First-principles data

r2SCAN with a full core hole predicts that an O atom (of a hydroxyl; neighbours In at 2.08 Å (which has 4 O), In at 2.15 Å (6 O); H at 0.985 Å; 0.98 Å from the defect) at interstitial H (charge +1; as a hydroxyl; nearest metals Ga at 2.4 Å, In at 2.4 Å, In at 2.7 Å, Zn at 2.8 Å and Zn at 3.0 Å) in amorphous oxide with a metal composition of In:Ga:Zn = 2:1:2 (remark: such values missed their lab check; a learned potential made the glass) has a shift of the onset of the O K-edge absorption (relative to the same atom without the defect) of 2.42 eV and a shift of the centroid of the O K-edge absorption (relative to the same atom without the defect) of 0.93 eV.
r2SCAN with half a core hole gives an O atom (neighbours Ga at 1.85 Å (which has 4 O), Zn at 1.97 Å (4 O), In at 2.11 Å (5 O), Zn at 2.46 Å (3 O); 3.19 Å from the defect) at an O vacancy (charge 0; the missing O was bonded to 2 In and 2 Zn; nearest metals Zn at 1.7 Å, Zn at 1.8 Å, In at 2.4 Å, In at 2.7 Å and Zn at 2.7 Å) in amorphous oxide with a metal composition of In:Ga:Zn = 5:1:3 (remark: such values missed their lab check; a learned potential made the glass) a shift of the onset of the O K-edge absorption (relative to the same atom without the defect) of -0.54 eV and a shift of the centroid of the O K-edge absorption (relative to the same atom without the defect) of -0.07 eV.
r2SCAN with half a core hole gives an O atom (of a hydroxyl; neighbours In at 2.16 Å (which has 5 O), In at 2.22 Å (6 O); H at 0.980 Å; 0.98 Å from the defect) at interstitial H (charge +1; as a hydroxyl; nearest metals Zn at 2.5 Å, In at 2.6 Å, In at 2.7 Å, In at 2.9 Å and In at 3.2 Å) in amorphous oxide with a metal composition of In:Ga:Zn = 2:1:1 (remark: such values missed their lab check; a learned potential made the glass) a shift of the onset of the O K-edge absorption (relative to the same atom without the defect) of 1.94 eV and a shift of the centroid of the O K-edge absorption (relative to the same atom without the defect) of 1.32 eV.
LAK with a full core hole on r2SCAN geometries gives an O atom (of a hydroxyl; neighbours Ga at 1.92 Å (which has 4 O), Ga at 1.93 Å (5 O); H at 0.968 Å; 0.97 Å from the defect) at interstitial H (charge +1; as a hydroxyl; nearest metals Ga at 2.5 Å, Ga at 2.6 Å, Ga at 2.9 Å, Ga at 3.0 Å and Ga at 3.3 Å) in non-crystalline Ga2O3 (remark: such values missed their lab check; a learned potential made the glass) a shift of the onset of the O K-edge absorption (relative to the same atom without the defect) of 1.84 eV and a shift of the centroid of the O K-edge absorption (relative to the same atom without the defect) of 0.77 eV.
r2SCAN with a full core hole predicts that an O atom (neighbours Ga at 1.88 Å (which has 4 O), In at 2.18 Å (6 O), In at 2.26 Å (5 O), In at 2.29 Å (5 O); 2.72 Å from the defect) at an O vacancy (charge 0; the missing O was bonded to 2 In and 2 Zn; nearest metals Zn at 1.5 Å, Zn at 1.9 Å, In at 1.9 Å, In at 2.4 Å and Ga at 3.5 Å) in a-InGaZnO4 cooled at a rate of 270 × 10¹² K/s (remark: such values missed their lab check; a learned potential made the glass) has a shift of the onset of the O K-edge absorption (relative to the same atom without the defect) of -0.43 eV and a shift of the centroid of the O K-edge absorption (relative to the same atom without the defect) of -0.05 eV.
r2SCAN with a full core hole gives an O atom (neighbours Zn at 1.92 Å (which has 3 O), Zn at 2.05 Å (4 O), Zn at 2.06 Å (4 O), In at 2.18 Å (5 O); 2.78 Å from the defect) at an O vacancy (charge +2; the missing O was bonded to 4 Zn; nearest metals Zn at 2.4 Å, Zn at 2.5 Å, Zn at 2.5 Å, Zn at 2.6 Å and Zn at 2.8 Å) in amorphous indium zinc oxide with an atomic In:Zn ratio of 1:3 (remark: such values missed their lab check; a learned potential made the glass) a shift of the onset of the O K-edge absorption (relative to the same atom without the defect) of 0.15 eV and a shift of the centroid of the O K-edge absorption (relative to the same atom without the defect) of -0.12 eV.
LAK with a full core hole on r2SCAN geometries gives a hydroxyl's O at interstitial H (charge +1) in amorphous oxide with a metal composition of In:Ga:Zn = 10:1:1 (remark: such values missed their lab check; a learned potential made the glass; some sites aren't minima in HSE06; some sites include a lasting rearrangement of the glass) a shift of the onset of the O K-edge absorption (relative to the same atom without the defect, mean over the 4 sites where it's bonded to 2 In) of 2.28 eV, a shift of the onset of the O K-edge absorption (relative to the same atom without the defect, mean over the 4 sites where it's bonded to 2 In and 1 Zn) of 2.29 eV, a shift of the onset of the O K-edge absorption (relative to the same atom without the defect, mean over the 7 sites where it's bonded to 3 In) of 2.03 eV, a shift of the centroid of the O K-edge absorption (relative to the same atom without the defect, mean over 15 sites) of 0.99 eV, a shift of the centroid of the O K-edge absorption (relative to the same atom without the defect, lowest of 15 sites) of 0.63 eV and a shift of the centroid of the O K-edge absorption (relative to the same atom without the defect, highest of 15 sites) of 1.36 eV.
r2SCAN with half a core hole predicts that an O atom (of a hydroxyl; neighbours Zn at 1.94 Å (which has 5 O), In at 2.11 Å (5 O); H at 1.017 Å; 1.02 Å from the defect) at interstitial H (charge +1; as a hydroxyl; nearest metals Zn at 2.3 Å, In at 2.4 Å, Ga at 2.5 Å, Zn at 2.7 Å and In at 3.0 Å) in amorphous oxide with a metal composition of In:Ga:Zn = 4:2:3 (remark: such values missed their lab check; a learned potential made the glass; includes a lasting rearrangement of the glass) has a shift of the onset of the O K-edge absorption (relative to the same atom without the defect) of 1.03 eV and a shift of the centroid of the O K-edge absorption (relative to the same atom without the defect) of 1.19 eV.
LAK with a full core hole on r2SCAN geometries predicts that an O atom (neighbours Zn at 1.97 Å (which has 4 O), Zn at 2.01 Å (3 O), Zn at 2.03 Å (4 O), In at 2.17 Å (6 O); 3.1 Å from the defect) at an O vacancy (charge 0; the missing O was bonded to 1 Ga and 2 Zn; nearest metals Ga at 1.5 Å, Zn at 1.6 Å, Zn at 2.0 Å, Zn at 3.5 Å and Zn at 3.6 Å) in amorphous oxide with a metal composition of In:Ga:Zn = 1:1:2 (remark: such values missed their lab check; a learned potential made the glass) has a shift of the onset of the O K-edge absorption (relative to the same atom without the defect) of -0.41 eV and a shift of the centroid of the O K-edge absorption (relative to the same atom without the defect) of 0.05 eV.
r2SCAN with a full core hole predicts that an O atom (of a hydroxyl; neighbours Ga at 1.99 Å (which has 4 O), Zn at 2.03 Å (4 O), Zn at 2.15 Å (4 O); H at 0.969 Å; 0.97 Å from the defect) at interstitial H (charge +1; as a hydroxyl; nearest metals Ga at 2.4 Å, Zn at 2.4 Å, Zn at 2.6 Å, Ga at 3.2 Å and Zn at 3.4 Å) in amorphous oxide with a metal composition of In:Ga:Zn = 1:3:6 (remark: such values missed their lab check; a learned potential made the glass) has a shift of the onset of the O K-edge absorption (relative to the same atom without the defect) of 1.56 eV and a shift of the centroid of the O K-edge absorption (relative to the same atom without the defect) of 0.69 eV.
r2SCAN with a full core hole predicts that an O atom (neighbours Zn at 1.87 Å (which has 4 O), In at 2.03 Å (5 O), In at 2.14 Å (6 O); 2.9 Å from the defect) at an O vacancy (charge +2; the missing O was bonded to 2 In and 1 Ga; nearest metals In at 2.2 Å, Ga at 2.5 Å, Zn at 3.2 Å, Zn at 3.3 Å and In at 3.3 Å) in amorphous In-Ga-Zn oxide (In:Ga:Zn = 5:1:6) (remark: such values missed their lab check; a learned potential made the glass; includes a lasting rearrangement of the glass) has a shift of the onset of the O K-edge absorption (relative to the same atom without the defect) of -0.41 eV and a shift of the centroid of the O K-edge absorption (relative to the same atom without the defect) of 0.15 eV.
LAK with a full core hole on r2SCAN geometries gives an O atom (neighbours Ga at 1.87 Å (which has 4 O), Zn at 1.95 Å (4 O), Zn at 2.03 Å (5 O), Zn at 2.20 Å (5 O); 3.74 Å from the defect) at an O vacancy (charge +2; the missing O was bonded to 1 In, 1 Ga and 1 Zn; nearest metals Ga at 1.9 Å, In at 2.1 Å, Zn at 2.3 Å, Zn at 3.2 Å and Zn at 3.3 Å) in amorphous oxide with a metal composition of In:Ga:Zn = 1:1:4 (remark: such values missed their lab check; a learned potential made the glass; includes a lasting rearrangement of the glass) a shift of the onset of the O K-edge absorption (relative to the same atom without the defect) of 0.52 eV and a shift of the centroid of the O K-edge absorption (relative to the same atom without the defect) of -0.26 eV.
r2SCAN with a full core hole gives an O atom (neighbours Ga at 1.89 Å (which has 4 O), Zn at 1.97 Å (4 O), Ga at 2.01 Å (5 O), In at 2.23 Å (5 O); 3.13 Å from the defect) at an O vacancy (charge +2; the missing O was bonded to 2 In and 1 Zn; nearest metals In at 2.2 Å, In at 2.5 Å, Zn at 2.7 Å, Ga at 3.4 Å and Ga at 3.5 Å) in amorphous oxide with a metal composition of In:Ga:Zn = 1:3:2 (remark: such values missed their lab check; a learned potential made the glass; includes a lasting rearrangement of the glass) a shift of the onset of the O K-edge absorption (relative to the same atom without the defect) of -0.33 eV and a shift of the centroid of the O K-edge absorption (relative to the same atom without the defect) of -0.35 eV.
r2SCAN with half a core hole gives an O atom (neighbours In at 2.08 Å (which has 6 O), In at 2.14 Å (5 O), In at 2.15 Å (5 O), In at 2.63 Å (5 O); 2.65 Å from the defect) at an O vacancy (charge 0; the missing O was bonded to 3 In; nearest metals In at 1.8 Å, In at 1.8 Å, In at 2.1 Å, Ga at 3.6 Å and Zn at 3.7 Å) in amorphous oxide with a metal composition of In:Ga:Zn = 3:1:2 (remark: such values missed their lab check; a learned potential made the glass) a shift of the onset of the O K-edge absorption (relative to the same atom without the defect) of -0.46 eV and a shift of the centroid of the O K-edge absorption (relative to the same atom without the defect) of -0.19 eV.
r2SCAN with half a core hole gives an O atom (of a hydroxyl; neighbours Zn at 1.99 Å (which has 4 O), In at 2.16 Å (6 O), In at 2.51 Å (6 O); H at 0.971 Å; 0.97 Å from the defect) at interstitial H (charge +1; as a hydroxyl; nearest metals Zn at 2.3 Å, In at 2.5 Å, Zn at 2.6 Å, In at 2.6 Å and In at 2.8 Å) in amorphous In-Ga-Zn oxide (In:Ga:Zn = 2:2:1) (remark: such values missed their lab check; a learned potential made the glass) a shift of the onset of the O K-edge absorption (relative to the same atom without the defect) of 2.34 eV and a shift of the centroid of the O K-edge absorption (relative to the same atom without the defect) of 1.41 eV.
LAK with a full core hole on r2SCAN geometries gives an O atom (of a hydroxyl; neighbours Ga at 2.00 Å (which has 6 O), In at 2.18 Å (6 O), In at 2.51 Å (6 O); H at 0.993 Å; 0.99 Å from the defect) at interstitial H (charge +1; as a hydroxyl; nearest metals Ga at 2.4 Å, In at 2.6 Å, In at 2.6 Å, In at 2.9 Å and Ga at 3.2 Å) in amorphous oxide with a metal composition of In:Ga:Zn = 4:1:1 (remark: such values missed their lab check; a learned potential made the glass) a shift of the onset of the O K-edge absorption (relative to the same atom without the defect) of 2.27 eV and a shift of the centroid of the O K-edge absorption (relative to the same atom without the defect) of 1.35 eV.
LAK with a full core hole on r2SCAN geometries predicts that an O atom (neighbours Ga at 1.86 Å (which has 4 O), In at 2.13 Å (5 O), In at 2.23 Å (5 O), In at 2.31 Å (6 O); 2.62 Å from the defect) at an O vacancy (charge +2; the missing O was bonded to 1 In and 2 Ga; nearest metals Ga at 2.0 Å, In at 2.4 Å, Ga at 2.6 Å, Zn at 2.6 Å and In at 3.2 Å) in amorphous oxide with a metal composition of In:Ga:Zn = 1:2:1 (remark: such values missed their lab check; a learned potential made the glass; includes a lasting rearrangement of the glass) has a shift of the onset of the O K-edge absorption (relative to the same atom without the defect) of 0.42 eV and a shift of the centroid of the O K-edge absorption (relative to the same atom without the defect) of 0.22 eV.
r2SCAN with half a core hole predicts that an O atom (neighbours Zn at 2.05 Å (which has 4 O), In at 2.13 Å (5 O), In at 2.13 Å (5 O), In at 2.14 Å (6 O); 2.67 Å from the defect) at an O vacancy (charge 0; the missing O was bonded to 3 In and 1 Zn; nearest metals Zn at 1.9 Å, In at 2.1 Å, In at 2.2 Å, In at 2.7 Å and Zn at 3.3 Å) in amorphous indium zinc oxide with an atomic In:Zn ratio of 1:1 (remark: such values missed their lab check; a learned potential made the glass; the structure isn't a minimum in HSE06; it may ionize in a larger cell) has a shift of the onset of the O K-edge absorption (relative to the same atom without the defect) of -1.02 eV and a shift of the centroid of the O K-edge absorption (relative to the same atom without the defect) of -0.27 eV.
r2SCAN with a full core hole predicts that an O atom (neighbours In at 2.04 Å (which has 4 O), In at 2.08 Å (6 O), In at 2.15 Å (5 O); 2.31 Å from the defect) at an O vacancy (charge 0; the missing O was bonded to 4 In; nearest metals In at 1.8 Å, In at 2.0 Å, In at 2.6 Å, In at 3.0 Å and In at 3.7 Å) in amorphous In2O3 (remark: such values missed their lab check; a learned potential made the glass; it may ionize in a larger cell) has a shift of the onset of the O K-edge absorption (relative to the same atom without the defect) of -0.48 eV and a shift of the centroid of the O K-edge absorption (relative to the same atom without the defect) of -0.37 eV.